Simulation summary

compound; system; method; remark; result
loss of one H atom from adsorbed CH₃NCH to the surface, forming CH₂NCH* and H*, on Si-terminated NiSi₂(111); -; optB88-vdW//rev-vdW-DF2; the same calculation in rev-vdW-DF2 missed its lab check; forward activation barrier from the adsorbed reactant 1.09 eV
gaseous BMe(OtBu); name: (tert-butoxo)(methyl)boron; ωB97M-V//ωB97X-D3(BJ); -; "B 2p character of the orbital vacated on vertical ionization 43 %; B 2s character of the orbital vacated on vertical ionization 22 %; O 2p character of the orbital vacated on vertical ionization 10 %; C 2p character of the orbital vacated on vertical ionization 7 %; H 1s character of the orbital vacated on vertical ionization 6 %; fraction of the vertically ionized orbital outside the occupied free-atom shells 10 %"